Compound, Symmetry, Theory, Remark, Result
VB3, C2/m, PET-OMat-S (machine-learned potential), -, GH 231.7 GPa; VRH Young's modulus 534.6 GPa; VRH Poisson's ratio 0.153; polycrystalline P-wave velocity 11.29 km/s; transverse sound velocity vt of the polycrystalline aggregate 7.226 km/s; ΘD (elastic) 1192 K
magnesium indium aluminum sulfide MgInAlS₄, I4̄, GGA-PBEsol, -, GH 17.18 GPa; VRH Young's modulus 44.32 GPa; elastic constant C11 50.02 GPa; elastic constant C12 23.47 GPa; elastic constant C13 31.11 GPa; elastic constant C33 45.48 GPa
ordered Zn₀.₅Cd₀.₅Al₂O₄, C2/m, MACE-MPA-0 (machine-learned potential), -, GH 84.64 GPa; VRH Young's modulus 220.5 GPa; highest Gamma-point phonon wavenumber of the calculated cell 704.3 1/cm; VRH Poisson's ratio 0.302; polycrystalline P-wave velocity 7.954 km/s; transverse sound velocity vt of the polycrystalline aggregate 4.233 km/s
ordered BaO₄I₀.₅Br₁.₅, C2, SevenNet-l3i5 (machine-learned potential), doubtful: the cell is unstable against strain in DFT, GH 8.86 GPa; VRH Young's modulus 22.49 GPa; VRH Poisson's ratio 0.269; polycrystalline P-wave velocity 2.643 km/s; transverse sound velocity vt of the polycrystalline aggregate 1.486 km/s; ΘD (elastic) 173.8 K
intermetallic ScRhCu₂, I4/mmm, PET-OMat-S (machine-learned potential), -, GH 53.81 GPa; VRH Young's modulus 142.3 GPa; elastic constant C11 181.9 GPa; elastic constant C12 125.4 GPa; elastic constant C13 102.1 GPa; elastic constant C33 178.2 GPa
InVSbF₆, P3, rVV10, -, GH 10.85 GPa; VRH Young's modulus 28.15 GPa; elastic constant C11 67.34 GPa; elastic constant C12 42.76 GPa; elastic constant C13 15.31 GPa; elastic constant C33 13.60 GPa
platinum zinc boride Pt₂ZnB, Imma, PET-MAD-S 1.6 (machine-learned potential), -, GH 23.02 GPa; VRH Young's modulus 63.58 GPa; highest Gamma-point phonon wavenumber of the calculated cell 672.4 1/cm; VRH Poisson's ratio 0.381; polycrystalline P-wave velocity 2.967 km/s; transverse sound velocity vt of the polycrystalline aggregate 1.302 km/s
Sc6Al2O, Fm-3m, MACE-MPA-0 (machine-learned potential), -, GH 44.87 GPa; VRH Young's modulus 111.3 GPa; elastic constant C11 110.8 GPa; elastic constant C12 51.77 GPa; elastic constant C44 59.39 GPa; VRH Poisson's ratio 0.240
Pt2B, Pnnm, PET-OMAD-S (machine-learned potential), -, GH 64.16 GPa; VRH Young's modulus 176.7 GPa; VRH Poisson's ratio 0.377; polycrystalline P-wave velocity 4.333 km/s; transverse sound velocity vt of the polycrystalline aggregate 1.927 km/s; ΘD (elastic) 276.4 K
GaInNAs, P3m1, MACE-MPA-0 (machine-learned potential), -, GH 31.83 GPa; VRH Young's modulus 84.30 GPa; elastic constant C11 121.0 GPa; elastic constant C12 56.72 GPa; elastic constant C13 56.69 GPa; elastic constant C33 138.1 GPa
intermetallic HfTa₂Ru₃, P4/mmm, MACE-MPA-0 (machine-learned potential), doubtful: the cell is unstable against strain in DFT, GH 17.36 GPa; VRH Young's modulus 50.59 GPa; elastic constant C11 201.7 GPa; elastic constant C12 201.3 GPa; elastic constant C13 182.7 GPa; elastic constant C33 209.8 GPa
NiAgZn5, P4/mmm, MACE-MPA-0 (machine-learned potential), -, GH 17.34 GPa; VRH Young's modulus 48.61 GPa; elastic constant C11 124.3 GPa; elastic constant C12 40.25 GPa; elastic constant C13 80.30 GPa; elastic constant C33 95.87 GPa
Cu2HfBr6, R-3, SevenNet-0 (machine-learned potential), -, GH 3.67 GPa; VRH Young's modulus 9.42 GPa; elastic constant C11 18.20 GPa; elastic constant C12 6.58 GPa; elastic constant C13 3.57 GPa; elastic constant C33 8.04 GPa
BaMg4Ge2Si, P4/mmm, HSE, -, GH 44.72 GPa; VRH Young's modulus 104.4 GPa; elastic constant C11 115.5 GPa; elastic constant C12 19.29 GPa; elastic constant C13 24.83 GPa; elastic constant C33 102.1 GPa
LiAg₂AsTeSe₃, P1, PET-OMAD-S (machine-learned potential), -, GH 10.04 GPa; VRH Young's modulus 26.66 GPa; highest Gamma-point phonon wavenumber of the calculated cell 376.4 1/cm; alloy formation enthalpy from the I4̄ parent compounds Ag₂LiAsSe₄ and Ag₂LiAsTe₄ -7.987 meV/atom; VRH Poisson's ratio 0.327; polycrystalline P-wave velocity 2.639 km/s
ordered Ca₂Mg₀.₅Zn₀.₅O₃, C2/m, rigid-ion Morse (force field), -, GH 59.36 GPa; VRH Young's modulus 154.7 GPa; highest Gamma-point phonon wavenumber of the calculated cell 630.4 1/cm; alloy formation enthalpy from the P3̄m1 parent compounds Ca₂ZnO₃ and Ca₂MgO₃ 0.222 meV/atom; VRH Poisson's ratio 0.303; polycrystalline P-wave velocity 7.298 km/s
intermetallic TiIrBi, F4̄3m, PET-OMAD-S (machine-learned potential), -, GH 28.88 GPa; VRH Young's modulus 80.45 GPa; elastic constant C11 168.9 GPa; elastic constant C12 103.1 GPa; elastic constant C44 26.46 GPa; VRH Poisson's ratio 0.393
ordered In₀.₄Ga₀.₂Al₀.₄P, I4̄m2, GFN1-xTB (tight binding), -, GH 31.25 GPa; VRH Young's modulus 81.77 GPa; elastic constant C11 120.8 GPa; elastic constant C12 37.13 GPa; elastic constant C13 57.06 GPa; elastic constant C33 95.72 GPa
lithium lanthanum indium telluride Li₂LaInTe₄, P2/m, GGA-PBEsol, -, GH 17.71 GPa; VRH Young's modulus 45.08 GPa; VRH Poisson's ratio 0.273; polycrystalline P-wave velocity 3.150 km/s; transverse sound velocity vt of the polycrystalline aggregate 1.760 km/s; ΘD (elastic) 191.6 K
sodium rhodium chloride NaRhCl₆, R3̄, SevenNet-0 (machine-learned potential), doubtful: it relaxed to a cell whose proportions differ from the given one's by over 8%, GH 4.61 GPa; VRH Young's modulus 12.41 GPa; elastic constant C11 19.51 GPa; elastic constant C12 9.49 GPa; elastic constant C13 10.41 GPa; elastic constant C33 22.28 GPa
Al5Zn, P-6m2, PET-MAD-S 1.6 (machine-learned potential), -, GH 17.76 GPa; VRH Young's modulus 49.69 GPa; elastic constant C11 129.1 GPa; elastic constant C12 72.55 GPa; elastic constant C13 50.49 GPa; elastic constant C33 131.1 GPa
Pb₃SnSSe₃, R3m, PET-OMat-S (machine-learned potential), -, GH 23.30 GPa; VRH Young's modulus 59.99 GPa; elastic constant C11 77.19 GPa; elastic constant C12 26.37 GPa; elastic constant C13 37.95 GPa; elastic constant C33 64.09 GPa
ordered Sn₀.₅Si₀.₅S₂, I4̄, PET-OMat-S (machine-learned potential), -, GH 10.83 GPa; VRH Young's modulus 26.47 GPa; elastic constant C11 31.27 GPa; elastic constant C12 -1.39 GPa; elastic constant C13 15.64 GPa; elastic constant C33 28.89 GPa
Ga₂MgO₃Se, P1, GGA-PBEsol, -, GH 31.77 GPa; VRH Young's modulus 83.71 GPa; VRH Poisson's ratio 0.317; polycrystalline P-wave velocity 5.141 km/s; transverse sound velocity vt of the polycrystalline aggregate 2.660 km/s